With LAK, we obtain for a 2D slab of magnesium alanate (isotropic in-plane strain of +0.5%) a VBM depth below vacuum of 8.23 eV.

With DFT (PBE), we obtain for a sheet of WMoS4 a VBM depth below vacuum of 5.85 eV.

With DFT (r2SCAN), we obtain for a 2D slab of zinc oxide a VBM depth below vacuum of 4.24 eV.

With DFT-LDA, we obtain for a 2D slab of germanium monosulfide a VBM depth below vacuum of 4.75 eV.

With DFT (PBEsol), we obtain for a 2D slab of AsSbSe3 (remark: doubtful) a VBM depth below vacuum of 5.27 eV.

Calculations on a sheet of ZrNCl with revPBE yield a VBM depth below vacuum of 6.56 eV.

With DFT (PBE), we obtain for a 2D slab of ZrSSe (isotropic in-plane strain of +2%) (remark: doubtful) a VBM depth below vacuum of 5.98 eV.

Calculations on a 2D slab of aluminum nitride with DFT (PBEsol) yield a VBM depth below vacuum of 5.41 eV.

Calculations on a 2D slab of HfSnMoS6 with hybrid DFT (HSE06) (remark: doubtful: the step to a band edge, which was taken from another method's bands, may not hold here) yield a VBM depth below vacuum of 5.95 eV.

Calculations on a 2D slab of BiSbTe3 with DFT (PBE) yield a VBM depth below vacuum of 5.20 eV.

With PW91, we obtain for a 2D slab of Ge2BiSb3Te8 (isotropic in-plane strain of +2.25%) (remark: doubtful) a VBM depth below vacuum of 4.73 eV.

Calculations on a 2D slab of indium(III) chloride with DFT (PBE) yield a VBM depth below vacuum of 8.21 eV.

With DFT (PBEsol), we obtain for a 2D slab of arsenic telluride (isotropic in-plane strain of +0.8%) a VBM depth below vacuum of 4.80 eV.

Calculations on a 2D slab of zirconium molybdate (in-plane uniaxial ε = +3.2%, ⊥ shortest lattice translation) with HSEsol yield a VBM depth below vacuum of 9.97 eV.

With DFT (PBE), we obtain for a 2D slab of ordered Sn0.5Ge0.5Se (+2% uniaxial strain along the shortest lattice vector) (remark: doubtful) a VBM depth below vacuum of 4.83 eV.

Calculations on a 2D slab of ordered Hf0.5Zr0.5Se2 with WC yield a VBM depth below vacuum of 5.60 eV.